Q: What does PBEsol+D3 give for Al₂GeTe (space group I-42d) (remark: doubtful: it includes the strain energy of another functional's geometry)?
A: The formation energy from the elements is -0.14 eV atom⁻¹.

Q: What does vdW-DF-C09 give for GaAgCa₂N (space group P2₁/m) (remark: doubtful: it includes the strain energy of another functional's geometry)?
A: The formation energy from the elements is -0.75 eV atom⁻¹.

Q: What does DFT-PBEsol give for GaCd₇Mg (space group Fmm2)?
A: The formation energy from the elements is -0.01 eV atom⁻¹.

Task: estimate the MACE-MPA-0 (machine-learned potential) result for InCu₂Sb (space group Pmc2₁).
Answer: formation energy from the elements 0.06 eV atom⁻¹

Q: What does DFT (r2SCAN) give for Ir₆VNb (space group P-6m2)?
A: The formation energy from the elements is -0.59 eV atom⁻¹.

Q: What does DFT-PBEsol give for V₂Zn₂MgO₈ (space group C2/m)?
A: The formation energy from the elements is -2.18 eV atom⁻¹.

Task: estimate the DFT-PBEsol result for LaLu5N6 (space group C2/m).
Answer: formation energy from the elements -1.77 eV atom⁻¹

Task: estimate the PBEsol+D3 result for Ag₃ICl₂Br₆ (space group C2/m) (remark: doubtful: it includes the strain energy of another functional's geometry).
Answer: formation energy from the elements -0.36 eV atom⁻¹

Q: What does BEEF-vdW give for AgIn12Bi6 (space group R-3) (remark: doubtful: it includes the strain energy of another functional's geometry)?
A: The formation energy from the elements is 0.10 eV atom⁻¹.

Q: What does r²SCAN+rVV10 give for Sn₆Au₃Ni₂Co (space group C2/m) (remark: doubtful: it includes the strain energy of another functional's geometry)?
A: The formation energy from the elements is -0.17 eV atom⁻¹.

Q: What does DFT (r2SCAN) give for Al₄RhPt₃ (space group Im-3m)?
A: The formation energy from the elements is -1.03 eV atom⁻¹.

Q: What does DFT-PBEsol give for Cu2CdSiSe3Te (space group Cm)?
A: The formation energy from the elements is -0.30 eV atom⁻¹.

Q: What does DFT (LDA) give for CoSbP (space group P2₁/c) (remark: doubtful: it includes the strain energy of another functional's geometry)?
A: The formation energy from the elements is -0.45 eV atom⁻¹.

Q: What does hybrid DFT (HSE06) give for SrYO (space group C2/m) (remark: doubtful: it includes the strain energy of another functional's geometry)?
A: The formation energy from the elements is -2.01 eV atom⁻¹.

Task: estimate the MACE-MPA-0 (machine-learned potential) result for Pt₅NiAl₉ (space group R3).
Answer: formation energy from the elements -0.92 eV atom⁻¹

Q: What does optPBE-vdW give for Cd₄AtCl₇ (space group P1) (remark: doubtful: it includes the strain energy of another functional's geometry)?
A: The formation energy from the elements is -1.12 eV atom⁻¹.

Task: estimate the DFT (r2SCAN) result for ZrAg4 (space group Immm).
Answer: formation energy from the elements -0.02 eV atom⁻¹

Q: What does rVV10 give for an ultrathin sheet of VSb₃Se₈ (space group R-3m) (1 layer)?
A: The formation energy from the elements is -0.15 eV atom⁻¹.

Q: What does DFT-PBEsol give for Sr5SnS6 (space group C2/m)?
A: The formation energy from the elements is -1.89 eV atom⁻¹.

Q: What does MACE-MPA-0 (machine-learned potential) give for Ir₂SrO₆ (space group P-31m)?
A: The formation energy from the elements is -1.45 eV atom⁻¹.

Q: What does DFT (r2SCAN) give for Al₂CuPtRu₂ (space group Cmmm)?
A: The formation energy from the elements is -0.53 eV atom⁻¹.

Task: estimate the vdW-DF3-opt1 result for SnPbLi₂S₂Se₂ (space group P2) (remark: doubtful: it includes the strain energy of another functional's geometry).
Answer: formation energy from the elements -0.84 eV atom⁻¹

Task: estimate the DFT (r2SCAN) result for In₃Ag₃LiBa₂Ge (space group P-4m2).
Answer: formation energy from the elements -0.32 eV atom⁻¹

Q: What does PET-OMAD-S (machine-learned potential) give for Pt₄YSr₄ (space group C2/m) (remark: doubtful: it relaxed to a cell whose proportions differ from the given one's by over 8%)?
A: The formation energy from the elements is -0.74 eV atom⁻¹.